Simulation summary

At the r2SCAN meta-GGA level, BeCd4Se2S3 [C2] shows a computed band gap of 1.7 eV. According to PBEsol+DMFT, Ti2ZnAl3 [P6_3/mmc] has a largest long-lived d-shell local moment in the paramagnetic state of 0.280 μ_B, a largest instantaneous d-shell magnetic moment of 1.681 μ_B and a QP mass enhancement of 1.260. At the HSE06 hybrid DFT level, substitutional vanadium on the Hf site in La2Hf3O9 [I23] (1 in every 6 substituted) (remark: doubtful: it includes the strain energy of another functional's geometry) shows a ΔE_sub of 2.8 eV. According to HSE06 hybrid DFT, Sn3Si4C3 [Cm] has a mean density of states in a window of roughly ±0.4 eV centred on EF of 0.143 states/eV per atom. According to r2SCAN meta-GGA, CrB-type yttrium monosilicide(001) (slab thickness = 11.4 Å) has a mean density of states in a window of roughly ±0.2 eV centred on EF of 0.441 states/eV per atom. According to DFT (PBEsol), a neutral Na vacancy (site 3 of 3) in Na5H4F [R-3m] (30-atom cell) has a total spin magnetic moment of the cell of 1 μ_B and a largest local magnetic moment (spin contribution) of 0.129 μ_B. At the SOGGA level, Pb substituting for Ag in Sr3CaAg4 [P4/mmm] (1 in 16) shows a mean density of states in a window of roughly ±0.4 eV centred on EF of 0.649 states/eV per atom. According to ωB97X, S substituting for F in KF [Pm-3m] (1 in 16) (remark: doubtful) has a computed width of the largest electronic gap close to EF of 5.565 eV. Experiment gives undoped KF (rocksalt, Fm-3m) a band gap of 10.9 eV (80 K, direct, Γ15(3/2)-Γ1 interband threshold, optical absorption).